Calculated properties

Calculations on WPt₂ (space group Cmcm) with PBEsol yield an electrical resistivity at 300 K of 21.2 μΩ-cm.